Simulation summary

## InAuSb2 (P4/mmm)
DFT-r2SCAN results
density of states within about 0.2 eV of the Fermi energy: 0.433 states/eV per atom

## La2Pt2Mg (Immm)
DFT-HSE06 results
density of states within about 0.2 eV of the Fermi energy: 0.464 states/eV per atom
isotropic shear modulus μ (Hill approximation): 30.64 GPa
Hill-averaged Young's modulus: 81.85 GPa
VRH Poisson's ratio: 0.336
longitudinal wave velocity of the polycrystalline aggregate: 3.585 km s⁻¹
vt (polycrystal): 1.783 km s⁻¹

## InAg (Amm2)
DFT-r2SCAN results
remark: doubtful
density of states within about 0.2 eV of the Fermi energy: 0.352 states/eV per atom

## NbTa2 (I4/mmm)
BEEF-vdW results
density of states within about 0.2 eV of the Fermi energy: 1.438 states/eV per atom
mean Fermi velocity ⟨vF⟩: 4.790 10⁵ m/s
isotropic shear modulus μ (Hill approximation): 56.81 GPa
Hill-averaged Young's modulus: 154.8 GPa
elastic tensor component C11: 261.4 GPa
elastic tensor component C12: 146.7 GPa

## PdSrP (P-6m2)
DFT-HSE06 results
density of states within about 0.2 eV of the Fermi energy: 0.368 states/eV per atom
mean Fermi velocity ⟨vF⟩: 7.136 10⁵ m/s

## GaAl3N3As (P3m1), -2.4% biaxial strain in the (0001) plane
DFT (LDA) results
density of states within about 0.2 eV of the Fermi energy: 0.229 states/eV per atom
mean in-plane normal stress in the tension-positive convention: -5.070 GPa

## PdPtTe3S (P3m1)
r²SCAN+D3(BJ) results
density of states within about 0.2 eV of the Fermi energy: 0.474 states/eV per atom

## W3MoTa2 (Cmmm)
SOGGA11 results
density of states within about 0.2 eV of the Fermi energy: 0.514 states/eV per atom

## AgRh (P-3m1)
vdW-DF3-opt1 results
density of states within about 0.2 eV of the Fermi energy: 1.125 states/eV per atom
mean Fermi velocity ⟨vF⟩: 3.355 10⁵ m/s

## SnGe9 (R3m)
rVV10 results
density of states within about 0.2 eV of the Fermi energy: 0.049 states/eV per atom

## PtNiMoTa (Pmmm)
r²SCAN+rVV10 results
density of states within about 0.2 eV of the Fermi energy: 0.695 states/eV per atom
mean Fermi velocity ⟨vF⟩: 3.892 10⁵ m/s

## ZnNiLaGe (R3m)
DFT-PBEsol results
density of states within about 0.2 eV of the Fermi energy: 0.683 states/eV per atom
mean Fermi velocity ⟨vF⟩: 3.623 10⁵ m/s
isotropic shear modulus μ (Hill approximation): 33.76 GPa
Hill-averaged Young's modulus: 89.83 GPa
elastic tensor component C11: 159.2 GPa
elastic tensor component C12: 83.03 GPa